## amorphous oxide with a metal composition of In:Ga:Zn = 2:1:1, O atom (bonded to 2 In and 1 Zn; 3.20 Å from the defect) at an O vacancy holding two H (charge +2; as one H on metal and a hydroxyl; the missing O was bonded to 4 In; nearest metals In at 2.0 Å, In at 2.3 Å, In at 2.4 Å, In at 2.7 Å and In at 3.6 Å)
DFT (r2SCAN) results
remark: not checked against measurements; a learned potential made the glass; without the cell's charged background, about 0.2 eV higher per unit of positive charge; with the core hole its sign may differ
initial-state ΔBE(O 1s) vs. the O mean in the defect-free film: -0.25 eV
initial-state ΔBE(O 1s) vs. the same atom without the defect: 0.02 eV

## an isolated pair of neutral Na and Mn atoms, lowest electronic state found, head-on collision, by centre-of-mass energy
scalar-relativistic MP2 results
remark: not checked against measurements
distance of closest approach r_0 at E = 1 eV: 2.292 Å
distance of closest approach r_0 at E = 10 eV: 1.449 Å
distance of closest approach r_0 at E = 30 eV: 1.151 Å
distance of closest approach r_0 at E = 100 eV: 0.862 Å
distance of closest approach r_0 at E = 300 eV: 0.612 Å
distance of closest approach r_0 at E = 1000 eV: 0.4135 Å

## the aqueous cleavage of the Zr-O bond of Zr(OH)2F-OZr(OH)3 (a cluster model of ZrO2) by HF with H3O⁺, 3 further explicit waters, etchant at 1 mol/L, its parts already together, a path on which the metal first binds the new group
r2SCAN-D4/SMD//B3LYP-D4 results
remark: this method missed its lab check; includes the metal's uptake of water; the metal may hold too few waters; forms with a further bridge, which can be much lower, were left out
ΔG(separated reactants → reactant complex) at 25 °C: -99.1 kJ/mol
relative Gibbs energy of TS1 (Zr-F formation, 25 °C, separated reactants taken as zero): -85.6 kJ/mol
G_rel of the 1st intermediate (intact bond, new metal-bound group other than H2O, T = 25 °C, referenced to separated reactants): -154.5 kJ/mol
free energy of the second transition state (2 hydrogen transfers) with respect to the isolated reactants at 25 °C: -111.1 kJ/mol
relative Gibbs energy ΔG of INT2 (bond uncleaved, incoming non-water group bound to the metal, 25 °C, separated reactants as zero): -163.0 kJ/mol
Gibbs energy ΔG at 25 °C of the third intermediate referenced to the separated reactants (uncleaved bond, new ligand other than water at the metal centre): -113.2 kJ/mol

## an interstitial N2 molecule in amorphous In-Ga-Zn oxide (In:Ga:Zn = 2:3:1), Fermi level at the conduction band minimum, against N2 gas
HISS results
remark: a learned potential made the glass; not checked against measurements; without dispersion
site-to-site spread (1σ) in formation energy next to voids for charge state 0: 0.50 eV

## w-AlN, Fe_i defect, neutral, 2 unpaired electrons, 1e20 defects/cm³, 300 K, relaxation-time approximation
PBEsol (partly with r2SCAN force constants) + T-matrix and Boltzmann transport results
remark: the same calculation in r2SCAN missed its lab check; leaves out scattering by the defect's spin or reorientation
frequency below which phonons contribute 50% of κ_L: 3.8 THz
cutoff phonon mean free path for 50% accumulation of κ_lat: 120 nm

## amorphous oxide with a metal composition of In:Ga:Zn = 1:1:2, O atom (bonded to 1 In and 3 Zn at 1.87 to 2.18 Å), defect-free, quenched sample 1
HSE06 on r2SCAN geometries results
remark: such values missed their lab check; a learned potential made the glass
¹⁷O quadrupole coupling C_Q (eQV_zz/h): -3.29 MHz

## non-crystalline HfO2 with 6.7 surface OH groups per square nanometer, trimethylgallium adsorbed, 1.19 nm² cell
transition-state theory on r2SCAN+rVV10 results
remark: not checked against measurements; one patch of a glass that a learned potential made
activation energy for molecular desorption from the Arrhenius equation at 250 °C: 1.06 eV
log10 of the frequency factor for molecular desorption in s⁻¹ at 250 °C: 18.1
log10 of the first-order rate constant for molecular desorption in s⁻¹ at 150 °C: 5.4
log10 of the first-order rate constant for molecular desorption in s⁻¹ at 250 °C: 7.8
log10 of the first-order rate constant for molecular desorption in s⁻¹ at 350 °C: 9.4
log10 of the first-order rate constant for molecular desorption in s⁻¹ at 450 °C: 10.6

## amorphous Ga-Zn oxide (Ga:Zn = 1:1), O vacancy (charge +1; the missing O was bonded to 1 Ga and 3 Zn; nearest metals Ga at 1.9 Å, Zn at 2.5 Å, Zn at 2.6 Å, Zn at 2.7 Å and Ga at 3.6 Å)
hybrid DFT (HSE06) results
remark: not checked against measurements; a learned potential made the glass
E(q) − [E(q+1) + E(q−1)]/2 (positive means charge state q is never stable): 0.12 eV

## alpha-quartz SiO2, Cu_i-C_Si associate, charge 0, spin 1/2, about C2 symmetry, nucleus: C with 2 O at 1.28 Å and 1 Cu at 1.91 Å, part of the defect, 1.91 Å from the atom with the most spin
r2SCAN on HSE06 geometries results
remark: in a test radical the isotropic part was over 25% off the all-electron value
isotropic ¹³C hyperfine coupling constant: 387 MHz
dipolar ¹³C hyperfine coupling constant T (A∥ = a_iso + 2T): 17.1 MHz

## Si(100)-(2×1), with one F on each dimer atom, surface F atom (bonded to Si; level with the surface's top heavy atom; one of 8 alike)
r2SCAN on r2SCAN+rVV10 geometries results
ground-state QTAIM charge of F: -0.85 e
Q_Bader of F (final state, incl. core-hole charge): -0.04 e

## gas-phase reaction MoO2Cl2(py) → MoO2Cl2 + pyridine, py: pyridine
a collision-limit estimate on ωB97M(2)//PBE0-D3(BJ) results
remark: not checked against measurements
log10 of an upper bound on the high-pressure rate constant in s⁻¹ at 200 °C: 9.8
log10 of an upper bound on the high-pressure rate constant in s⁻¹ at 300 °C: 11.3
log10 of an upper bound on the high-pressure rate constant in s⁻¹ at 400 °C: 12.4

## gaseous VBr⁺, quartet, cation of: vanadium monobromide
ωB97X-D3(BJ) results
ZPE: 0.024 eV
ω_e: 384 1/cm

## HfO2, tetragonal, S.G. P42/nmc, cation sites 12.5% Y and 12.5% Nb, stress-free, one quasi-random Hf24Y4Nb4O64 cell
DFT (r2SCAN) results
remark: the same calculation in r2SCAN+rVV10 missed its lab check; the tetragonal cell is distorted, and is tetragonal only on average
average clamped static dielectric constant: 39.2
smallest principal static relative permittivity, strain-clamped: 21.4
second-largest principal static permittivity at constant strain: 44.9
maximum principal value of the clamped static dielectric tensor (constant strain): 51.3

## InGaZnO4 in the amorphous state, O atom (bonded to 2 Ga and 1 Zn; 3.83 Å from the defect) at an O vacancy holding one H (charge -1; as H on metal; the missing O was bonded to 2 Ga and 1 Zn; nearest metals Ga at 1.6 Å, Zn at 1.6 Å, Ga at 1.9 Å, Zn at 3.6 Å and Ga at 3.8 Å)
DFT (r2SCAN) results
remark: such values missed their lab check; a learned potential made the glass; metals trap two of the electrons, and in HSE06 such forms are almost never as stable as charge +1; includes a lasting rearrangement of the glass
¹⁷O quadrupole coupling C_Q (eQV_zz/h): 4.60 MHz
η (EFG): 0.70

## one Xe atom on free-standing monolayer h-BN with a six-atom hole (one ring) whose 6 rim atoms each carry one H
r2SCAN+rVV10 results
zero-point vibrational energy (ZPVE) correction at the penetration transition state, referenced to the free gas: 0.015 eV

## surface reaction SiH3CH3_ads → CH3_ads + SiH3_ads over Mo(110)
harmonic transition-state theory on optB88-vdW//rev-vdW-DF2 results
remark: the same calculation in rev-vdW-DF2 missed its lab check on barriers; it probably has a faster way to split
log10 k_fwd (s⁻¹) at 200 °C: 7.9
log10 k_fwd (s⁻¹) at 300 °C: 8.9
log10 k_fwd (s⁻¹) at 400 °C: 9.5
log10 of the backward rate constant in site⁻¹ s⁻¹ at 300 °C and unit coverages: 4.1
log₁₀ of the surface reaction probability per collision from the gas phase at 300 °C: 0.0

## amorphous indium gallium oxide with an atomic In:Ga ratio of 1:2, Ga atom (neighbours O at 1.81, 1.84, 1.87 and 1.87 Å; nearest metal Ga at 3.10 Å; 3.6 Å from the defect) at an O vacancy (charge +2; the missing O was bonded to 1 In and 2 Ga; nearest metals Ga at 1.8 Å, Ga at 2.2 Å, In at 2.7 Å, Ga at 3.5 Å and Ga at 3.5 Å)
r2SCAN ΔSCF results
remark: not checked against measurements; a learned potential made the glass; includes a lasting rearrangement of the glass; without the cell's charged background, about 0.2 eV higher per unit of positive charge
E_B(Ga 2p) − ⟨E_B(Ga 2p, defect-free film)⟩: -0.40 eV

## fcc Au, platinum–vacancy pair moving on the gold sublattice, path: the lowest for long-range travel
DFT-PBEsol results
remark: a rival form or path lies close; this method missed its lab check
lowest principal value of the elastic dipole difference, saddle point minus orientation-averaged ground state (positive = expansive): 0.4 eV
intermediate principal value of the saddle-point elastic dipole tensor relative to the orientation-averaged ground state (positive = expansive): 1.6 eV
highest principal value of the activation elastic dipole tensor (saddle point minus orientation-averaged ground state, positive for expansion): 7.6 eV

## gas-phase dissociative ionization e⁻ + CuCl(NCMe) → CuCl⁺ + MeCN + 2 e⁻, NCMe: acetonitrile
CCSD(T)//ωB97X-D3(BJ) results
remark: not checked against measurements
thermochemical onset at 0 K: 12.06 eV

## formation of HF* and Zn* from ZnF* and H* on W(110)
rev-vdW-DF2 results
remark: this method puts whole depositions too far uphill
surface reaction energy ΔE, each adsorbate in its own cell: 1.34 eV

## an isolated pair of neutral Mg and Co atoms, lowest electronic state found, classical scattering by the repulsive part of the potential, by centre-of-mass energy
scalar-relativistic r2SCAN results
remark: not checked against measurements
MTCS at 100 eV: 2.78 Å²
MTCS at 300 eV: 1.63 Å²
MTCS at 1000 eV: 0.763 Å²
MTCS at 3000 eV: 0.351 Å²

## gas-phase reaction CoHCl⁻ → CoCl + H⁻
ωB97M-V//ωB97X-D3(BJ) results
remark: not checked against measurements
0 K dissociation energy: 3.93 eV

## amorphous Ga-Zn oxide (Ga:Zn = 1:2), Zn atom (neighbours O at 1.90, 1.97, 2.03 and 2.08 Å; nearest metal Zn at 2.99 Å; 3.94 Å from the defect) at interstitial H (charge 0; as H on metal; nearest metals Zn at 1.7 Å, Zn at 1.8 Å, Zn at 1.9 Å, Zn at 2.8 Å and Zn at 3.5 Å)
DFT (r2SCAN) results
remark: a learned potential made the glass; the structure isn't a minimum in HSE06; the isotropic part lacks core polarization; this form is never the stable one in HSE06
isotropic ⁶⁷Zn hyperfine coupling constant: -8.1 MHz
smallest-magnitude ⁶⁷Zn A-tensor principal component: -4.7 MHz
⁶⁷Zn hyperfine principal value (intermediate in magnitude): -9.4 MHz
⁶⁷Zn hyperfine tensor eigenvalue of greatest magnitude: -10.1 MHz

## Al single atom + V_Se(top) in free-standing 1T-HfSe2 monolayer
r2SCAN+rVV10 results
remark: this method missed its lab check
adsorption energy at the most stable site, relative to the isolated atom (positive = bound): 2.63 eV
transition-state energy relative to the isolated atom, for passage through the sheet: -1.03 eV
most favorable site energy measured from bulk aluminum: 1.10 eV
transition-state energy for passing through the sheet, relative to bulk Al: 2.70 eV
ΔE at the most stable site, relative to an adatom on the defect-free sheet: -0.37 eV
energy of the penetration transition state referenced to the adatom on the pristine sheet: 1.24 eV

## a regular O atom near the interface of amorphous HfO2 on amorphous InGa3Zn2O8, 6.3 Å into the amorphous InGa3Zn2O8 from interface 1, total charge +1, reaction: O-H → H on another O, sought towards the channel's middle
DFT (r2SCAN) results
remark: one path at one site in one model; only H's modes are counted; not checked against measurements
zero-point energy correction to the forward activation energy, with hydrogen: -0.120 eV
ZPE correction to the forward barrier (D): -0.085 eV
zero-point energy correction to the reverse barrier for hydrogen: -0.121 eV
change in reverse barrier height due to zero-point energy, D case: -0.086 eV
zero-point vibrational energy (ZPVE) correction to the energy of reaction, with H: 0.002 eV
zero-point energy contribution to ΔE of reaction, with deuterium: 0.001 eV

## ferroelectric Pca2_1 Hf0.5Zr0.5O2(001) film sandwiched between Ti-terminated TiN(111) electrodes under short-circuit conditions, 8 cation planes thick, ordered alloy, rock-salt TiN strained to fit the film, abrupt single-domain model, polarization counted from cubic fluorite, polarized from bottom to top, with one O vacancy between cation planes 5 and 6 from the bottom, on a site that is fourfold in the bulk, one per 79 Å², neutral cell, planes counted from the interface that the polarization points away from
r2SCAN+rVV10 results
remark: not checked against measurements; the film became distorted at an interface
layer-averaged cation Bader charge (cation layer 1): 2.19 e
layer-averaged cation Bader charge (cation layer 2): 2.67 e
layer-averaged cation Bader charge (cation layer 3): 2.67 e
layer-averaged cation Bader charge (cation layer 4): 2.67 e
layer-averaged cation Bader charge (cation layer 5): 2.54 e
layer-averaged cation Bader charge (cation layer 6): 2.55 e

## cristobalite-like GeSe2 [I-42d], O_i defect
r2SCAN+rVV10 with HSE06 band edges results
remark: a lower state may be missing
zero-phonon line energy E_ZPL for capture of a hole by the defect with charge -2: 1.62 eV
relaxation energy for hole capture in charge state -2: 0.98 eV
PL band width W(300 K) for hole capture by the -2 state: 0.53 eV

## AlH(N(CH3)2)2 adsorbed on Al-terminated θ-CuAl2(001)
r2SCAN+rVV10//rev-vdW-DF2 results
remark: the same calculation in rev-vdW-DF2 missed its lab check on binding energies
harmonic free energy of adsorption at 10 Pa and 200 °C: -1.37 eV
harmonic free energy of adsorption at 10 Pa and 300 °C: -1.05 eV
harmonic free energy of adsorption at 10 Pa and 400 °C: -0.74 eV

## MgF2 surface with (110) orientation, top Mg atom (originally bonded to 5 F) carrying 1 H (the surface has 1 F fewer), 1.58 nm² cell
r2SCAN+rVV10 results
remark: a state may be metastable
net Bader charge on the Mg atom: 1.78 e
distance the Mg atom is displaced outwards: 0.01 Å
shortest bond length between the Mg atom and the surface: 1.92 Å
number of remaining Mg–surface bonds: 4

## aqueous equilibrium [Sb(OH)4]⁻ + C6H6O2 ⇌ [Sb(C6H4O2)(OH)2]⁻ + 2 H2O, ligand, in any protonation state: catecholate
PBE0-D3(BJ)/SMD//B3LYP-D4 with no outer waters results
remark: not checked against measurements, and ωB97M-V/SMD's mean absolute error on binding constants is 8.1 log units
log_10 K (25 °C): 10.4

## reaction [HfF(OH)3(H2O)2] + HF ⇌ [HfF2(OH)2(H2O)2] + H2O in aqueous solution
LC-ωPBE-D3(BJ)/SMD//B3LYP-D4 with no outer waters results
remark: not checked against measurements, and ωB97M-V/SMD's mean absolute error on binding constants is 8.1 log units
log_10 K (25 °C): 11.6

## Dy2O3 [Ia-3], La_Dy defect, on the 8a site with 6 O neighbours at a mean 2.28 Å
r2SCAN with HSE06 band edges results
most positive stable charge state: 0.00 e
q_min (lowest stable charge state): -1 e